Simulation summary

Task: estimate the AMSET (on r2SCAN's bands) result for B3 K1 Si1 (space group R-3m, rhombohedral) (wavelength: 378, thickness: 2000, diameter: 50, bias: 3, gap: HSE06, bands: semilocal).
Answer: mobility of electrons in the photodiode 245.1 cm²/(V s) and mobility of holes in the photodiode 149.5 cm²/(V s)

Task: estimate the AMSET (on r2SCAN's bands) result for monoclinic HfO2 (space group P21/c) (wavelength: 208, thickness: 1200, diameter: 40, bias: 3, gap: HSE06, bands: semilocal).
Answer: mobility of electrons in the photodiode 23.2 cm²/(V s) and mobility of holes in the photodiode 10.5 cm²/(V s)

Q: What does AMSET (on r2SCAN's bands) give for PbSb2O6-type SrSb<sub>2</sub>O<sub>6</sub> (wavelength: 193, thickness: 2000, diameter: 80, bias: 5, gap: HSE06, bands: semilocal)?
A: The mobility of electrons in the photodiode is 42.9 cm²/(V s) and the mobility of holes in the photodiode is 1.0 cm²/(V s).

Task: estimate the AMSET (on r2SCAN's bands) result for spinel CdAl<sub>2</sub>O<sub>4</sub> (space group Fd-3m, cubic) (wavelength: 213, thickness: 1000, diameter: 30, bias: 2, gap: G0W0, bands: semilocal).
Answer: mobility of electrons in the photodiode 242.2 cm²/(V s) and mobility of holes in the photodiode 27.3 cm²/(V s)

Task: estimate the AMSET (on HSE06's bands) result for Mg5 Sb12 Sn6 Zn1 (space group I-4, tetragonal).
Answer: mobility of electrons in the photodiode 782.7 cm²/(V s) and mobility of holes in the photodiode 520.9 cm²/(V s)

Task: estimate the AMSET (on HSE06's bands) result for As2 Ba1 Zn2 (space group Pnma, orthorhombic) (wavelength: 850, thickness: 1500, diameter: 30, bias: 3, gap: HSE06, bands: hse06).
Answer: mobility of electrons in the photodiode 96.8 cm²/(V s) and mobility of holes in the photodiode 93.5 cm²/(V s)

Task: estimate the AMSET (on r2SCAN's bands) result for MgSn2O5 (space group Cc).
Answer: mobility of electrons in the photodiode 170.5 cm²/(V s) and mobility of holes in the photodiode 2.9 cm²/(V s)

Q: What does AMSET (on r2SCAN's bands) give for I2 Pb2 Te1 (space group R-3m, rhombohedral) (wavelength: 630, thickness: 500, diameter: 5, bias: 0, gap: HSE06, bands: semilocal)?
A: The mobility of electrons in the photodiode is 71.8 cm²/(V s) and the mobility of holes in the photodiode is 36.4 cm²/(V s).